antiperovskite Ca3PbO (Pm-3m, #221) by PBE+D3 → polycrystalline shear modulus in the Voigt-Reuss-Hill approximation 46.57 GPa, polycrystalline Young's modulus (Hill) 108.4 GPa, elastic constant C11 108.8 GPa, elastic constant C12 26.25 GPa, elastic constant C44 50.46 GPa